Computed values

compound  symmetry  system  method  remark  result
H2O2/HCl-mediated oxidation of the Si-Si bond of SiH(OSiH3)(SiH3)-SiH3 (cluster model for native silicon oxide) in water  -  3 extra explicit H2O, preassociated etchant at 1 mol/L, concerted oxidation  ωB97M-V/C-PCM//B3LYP-D4  this method missed its lab check; the change with temperature is unreliable  lg(k/s⁻¹) per bond from Eyring theory at 80 °C and c(preassociated etchant) = 1 mol/L -6.3
BP (F-43m) with a substitutional beryllium concentration of 1.3×10²¹ cm⁻³ (3.12% of the boron sublattice)  -  periodic dopants in the neutral charge state, lattice vectors of the r2SCAN-relaxed undoped host, spin-orbit effects omitted  LAK on r2SCAN geometries  not checked against measurements  hole Fermi energy E_v − E_F of the undoped host at equal hole density in the rigid-band approximation 0.360 eV; Fermi-level DOS of the undoped crystal in the rigid-band approximation (RBA) at the same hole density p 5.9e+21 per eV per cm³
amorphous In-Ga-Zn oxide (In:Ga:Zn = 1:1:2)  -  Zn atom (bonded to 4 O at 1.96 to 2.07 Å), defect-free, quenched sample 8  LAK on r2SCAN geometries  such values missed their lab check; a learned potential made the glass  ⁶⁷Zn quadrupole coupling C_Q (eQV_zz/h) 11.5 MHz
amorphous SiO2 surface at a coverage of 4.1 OH per nm²  -  B atom (in BHO; bonded to O, and to 2 O of the surface) of the adsorbed product of the step O-H* + O-B(OH)2* → (O)2B(OH)* + H2O (earlier: BCl3 binds at O-H and loses Cl as HCl, then H2O replaces the grafted group's Cl with OH, releasing HCl (twice)), at a coverage of 0.69/nm²  r2SCAN+rVV10  one small patch, and a learned potential made the glass; the surface is metastable, as it has a lower form; the product may have lower forms  B–O bond length 1.36 Å; length of the shortest bond from boron to surface oxygen 1.37 Å; longest B–O bond length to the surface 1.39 Å; vertical distance above the highest heavy atom of the adsorbate-free surface -0.2 Å
NbSi2  P6222  Cu(Nb) defect  RPBE on r2SCAN geometries  not checked against measurements  solution energy of Cu relative to bulk Cu and bulk Nb 3.19 eV
TiC  Fm-3m  Cl bound to the Ti vacancy, V_Ti-trapped Cl, 5 Ti/6 C coordination, host C relaxed away from lattice sites, V_Ti formation counted, referenced to Cl2(g) and pure Ti  r2SCAN+rVV10 on rescaled r2SCAN geometries  not checked against measurements  solution energy E_sol excluding zero-point energy 5.92 eV; ΔE_sol (with r2SCAN ZPE correction) 5.97 eV
wurtzite ZnO  -  Pt(Zn) defect, spin-1/2 center with charge -1, near-Cs symmetry  PBEsol on HSE06 geometries  -  net unpaired spin on all oxygen atoms combined 0.40 electrons; net unpaired spin on all platinum atoms combined 0.48 electrons; net unpaired spin on all zinc atoms combined 0.13 electrons
atomic O adsorbed on Ru(10-15) precovered with 2.2 tmm per nm²  -  1.35 nm² cell, tmm: trimethylenemethane  r2SCAN+rVV10//rev-vdW-DF2  the same calculation in rev-vdW-DF2 missed its lab check on clean surfaces; the layer rearranges into a lower form than its reference; the search may have missed a lower arrangement of the layer  formation energy ΔE_f with respect to gaseous H2O and H2 -0.92 eV; adsorption energy relative to that on the clean surface (positive = destabilized) -0.09 eV